| Crystal | Symmetry | Case | Theory | Remark | Result |
|---|---|---|---|---|---|
| PdAu5Ag4 | Cmmm, no. 65 | - | DFT (PBEsol) | - | formation energy -0.06 eV per atom |
| Sn4C2TeSe | P-6m2 | at 6 GPa | DFT (r2SCAN) | doubtful | density of states within about 0.2 eV of the Fermi level 0.357 states/eV per atom |